DFT results

formula	space group	theory	result
O4RuSb	I4_1md, No. 109	HSE06	calculated band gap Eg 1.38 eV
B2MgO6Zr	R-3, No. 148	r²SCAN	nearest-neighbour B–O distance 1.38 Å; nearest-neighbour Zr–O distance 2.11 Å; nearest-neighbour Mg–O distance 2.12 Å
Ca4CdO5	I4/m, No. 87	r²SCAN	Vzz at the Ca nucleus -0.08 ×10²¹ V/m²; EFG asymmetry (Ca) 0.25; abs(CQ) for Ca 0.079 MHz; frequency of the uppermost Ca NQR line 0.017 MHz; Vzz at the Cd nucleus 0.70 ×10²¹ V/m²; EFG asymmetry (Cd) 0.00
AgAsCu2S4	I-42m, No. 121	r²SCAN	G 24.9 GPa; Young's modulus (Y) 67.1 GPa; lateral contraction ratio ν 0.35; ρ 4.68 g cm⁻³; inverse volume compressibility 73.9 GPa; universal anisotropy 0.89
C8H12Br2O	P-1, No. 2	r2SCAN+rVV10	C44 6.7 GPa; C55 4.6 GPa; C66 9.3 GPa; C14 -1.2 GPa; C15 0.9 GPa; C16 -2.6 GPa
CoInNiSc	F-43m, No. 216	r²SCAN	Bader volume averaged over Sc sites 10.3 Å³; Bader volume averaged over Co sites 15.8 Å³; Bader volume averaged over Ni sites 16.4 Å³; Bader volume averaged over In sites 18.5 Å³
Ba4BiInO8	Cmmm, No. 65	r2SCAN shifted to the HSE06 gap	energy at which direct absorption first reaches 1 per micrometre 3.13 eV; calculated absorption onset relative to the band gap 0.48 eV; energy at which direct absorption first reaches 10 per micrometre 3.47 eV; direct absorption coefficient at 589 nm 0.00 per μm; photovoltaic efficiency limit of a 0.5 μm film from direct optical transitions 2.8 %
F6Hg3PaSe2	C2/m, No. 12	r2SCAN+rVV10	m*e (∥ layers) 24 m_0; me* (DOS) 6.0 m_0; effective density of states for electrons at T = 300 K 3.7e+20 cm^-3; energy offset of the next same-spin conduction band 0.09 eV; effective hole mass 5.2 m_0; in-plane mh* 5.6 m_0
Cr2GaV4	R-3m, No. 166	r²SCAN	3d orbital population per V atom (occupied states) 4.0; occupied V 3d band centre relative to EF -1.27 eV; 3d orbital population per Cr atom (occupied states) 5.1; occupied Cr 3d band centre relative to EF -1.77 eV; 4s orbital population per Ga atom (occupied states) 1.2; occupied Ga 4s band centre relative to EF -7.16 eV
LiO12Pu3Tl2	C2/m, No. 12	r2SCAN+U	Bader volume averaged over Li sites 3.0 Å³; Bader volume averaged over Tl sites 34.6 Å³; Bader volume averaged over Pu sites 13.2 Å³; Bader volume averaged over O sites 15.6 Å³
Au2PtZn7	P3m1, No. 156	r²SCAN	G 12.5 GPa; Young's modulus (Y) 36.1 GPa; lateral contraction ratio ν 0.44; ρ 10.5 g cm⁻³; inverse volume compressibility 107 GPa; universal anisotropy 4.7
Ge2Mg2Ni3	Pmma, No. 51	r²SCAN	nearest-neighbour Ni–Ge distance 2.33 Å; nearest-neighbour Mg–Ni distance 2.54 Å